First-principles data

CuGe2P3 (Cc) | r²SCAN | shear modulus G: 59 GPa | Young's modulus of elasticity: 146 GPa
Eu2VO4 (I4/mmm) | r²SCAN+rVV10 | shear modulus G: 80 GPa | Young's modulus of elasticity: 209 GPa
CaAl2SiO6 (P-1, no. 2) | r²SCAN | shear modulus G: 83 GPa | Young's modulus of elasticity: 209 GPa
MgZrN2 (I4_1/amd, no. 141) | r²SCAN | shear modulus G: 142 GPa | Young's modulus of elasticity: 345 GPa
ordered NaI0.25Cl0.75 (Cmcm, no. 63) | GGA-PBE | shear modulus G: 5 GPa | Young's modulus of elasticity: 13 GPa
tetradymite-type Hf2PTe2 (R-3m, no. 166) | r²SCAN | shear modulus G: 22 GPa | Young's modulus of elasticity: 54 GPa
Sr2Mg(BO3)2 (C2/m, no. 12) | r²SCAN+rVV10 | shear modulus G: 56 GPa | Young's modulus of elasticity: 144 GPa
GdTa3Ge (Pmmn, no. 59) | r²SCAN | shear modulus G: 51 GPa | Young's modulus of elasticity: 134 GPa
NdPaRu3Si3 (P4/nmm), no spin | r²SCAN | shear modulus G: 68 GPa | Young's modulus of elasticity: 174 GPa
MgW3N6 (P6_3/mmc, no. 194) | r²SCAN | shear modulus G: 229 GPa | Young's modulus of elasticity: 557 GPa
HfTaP (Pnma, no. 62) | r²SCAN | shear modulus G: 109 GPa | Young's modulus of elasticity: 276 GPa
ReRu2Rh2Ir3 (Cmmm) | GGA-PBE | shear modulus G: 205 GPa | Young's modulus of elasticity: 508 GPa
Pd4Al (I4/m, no. 87) | GGA-PBE | shear modulus G: 36.4 GPa | Young's modulus of elasticity: 102 GPa
CaEuSi4 (P-3m1) | r²SCAN | shear modulus G: 39 GPa | Young's modulus of elasticity: 97 GPa
CsNaV2O6 (C2/c, no. 15) | r²SCAN | shear modulus G: 12.5 GPa | Young's modulus of elasticity: 33 GPa
TaRu2B (Fm-3m, no. 225) | r²SCAN | shear modulus G: 90 GPa | Young's modulus of elasticity: 244 GPa
Ba2LaTaO6 (Fm-3m, no. 225) | r²SCAN | shear modulus G: 49 GPa | Young's modulus of elasticity: 132 GPa
NiPd3Pt2Si3 (Amm2, no. 38) | GGA-PBE | shear modulus G: 57 GPa | Young's modulus of elasticity: 155 GPa
ScBe4Al (F-43m) | r²SCAN | shear modulus G: 43 GPa | Young's modulus of elasticity: 113 GPa
U2ReIr (Pmm2) | r²SCAN | shear modulus G: 47.4 GPa | Young's modulus of elasticity: 129 GPa
KBiCdO4 (P2/m), no spin | r²SCAN+rVV10 | shear modulus G: 20.7 GPa | Young's modulus of elasticity: 55.9 GPa
BaUO4 (R-3m) | r²SCAN | shear modulus G: 33 GPa | Young's modulus of elasticity: 91 GPa
NbO2 (P21/c) | r²SCAN | shear modulus G: 87 GPa | Young's modulus of elasticity: 232 GPa [measured: NbO2 (tetragonal, I41/a): shear modulus 97.19 GPa (296 K, Hill average from single-crystal constants, ultrasonic pulse)]
SrZrBi (I4/mmm, no. 139), spin-restricted | r²SCAN | shear modulus G: 27 GPa | Young's modulus of elasticity: 68 GPa